DFT results

- LiZn4AlSi6S6 (space group Cmc21): r2SCAN+rVV10 shear modulus 38 GPa, Young's modulus 98 GPa
- nickel ruthenium silicide (Ni2RuSi6) (space group P-3m1): r2SCAN shear modulus 59 GPa, Young's modulus 158 GPa
- lanthanum iridium silicide (La2IrSi3) (space group Fddd): r2SCAN+rVV10 shear modulus 61 GPa, Young's modulus 154 GPa
- Sr8NiFe6RhO24 (space group P4/mmm): r2SCAN shear modulus 95 GPa, Young's modulus 238 GPa
- BiSbS3 (space group R3m): r2SCAN+rVV10 shear modulus 22 GPa, Young's modulus 54 GPa
- SrCaMgGeSiO7 (space group P21): r2SCAN+rVV10 shear modulus 38 GPa, Young's modulus 101 GPa
- actinium hafnium sulfide (Ac2HfS5) (space group Pnma): r2SCAN shear modulus 42 GPa, Young's modulus 107 GPa
- Zn20Ge2Si18AsN39 (space group P1): r2SCAN shear modulus 118 GPa, Young's modulus 297 GPa
- Ba8O7(O2) (space group P4/mbm): r2SCAN shear modulus 37 GPa, Young's modulus 95 GPa
- potassium copper thorium sulfide (K2Cu2ThS4) (space group C2/m): r2SCAN shear modulus 21 GPa, Young's modulus 54 GPa
- dysprosium oxide (Dy2O3) (space group P3m1): r2SCAN shear modulus 45 GPa, Young's modulus 122 GPa [expt.: Dy2O3 (Ia-3): shear modulus = 65 GPa (ceramic, 298 K, extrapolated to zero porosity), Young's modulus = 170 GPa (nonporous)]
- ordered Ge0.125Si0.875 (space group P-43m): r2SCAN shear modulus 67 GPa, Young's modulus 163 GPa
- intermetallic LuZrGa4 (space group I-4m2): r2SCAN shear modulus 63 GPa, Young's modulus 152 GPa
- hafnium aluminum silicide (HfAl2Si) (space group I4/mmm): r2SCAN shear modulus 82 GPa, Young's modulus 201 GPa
- intermetallic Y3Cu2Al9 (space group Immm): r2SCAN shear modulus 65 GPa, Young's modulus 157 GPa
- CsBa6TiRu4O18 (space group P-3m1): PBEsol shear modulus 40 GPa, Young's modulus 101 GPa
- rubidium gallium antimonide (Rb2GaSb2) (space group Pnma): r2SCAN+rVV10 shear modulus 8 GPa, Young's modulus 21 GPa
- hafnium gallium aluminum germanide (HfGaAlGe) (space group I-4m2): r2SCAN shear modulus 57 GPa, Young's modulus 146 GPa
- Cs2RbLi2Te2 (space group P4/nmm): r2SCAN+rVV10 shear modulus 7 GPa, Young's modulus 17 GPa
- GeS (space group Pmmn): r2SCAN+rVV10 shear modulus 14 GPa, Young's modulus 34 GPa
- titanium tantalum carbide (Ti4TaC5) (space group I4/m): r2SCAN shear modulus 212 GPa, Young's modulus 507 GPa
- manganese nitride (MnN) (space group P63/mmc): r2SCAN shear modulus 104 GPa, Young's modulus 266 GPa
- zirconium rhenium nitride (ZrReN3) (space group Cmcm): r2SCAN shear modulus 148 GPa, Young's modulus 382 GPa
- vanadium molybdenum aluminum silicide (VMoAl3Si) (space group Pc): PBEsol shear modulus 58 GPa, Young's modulus 153 GPa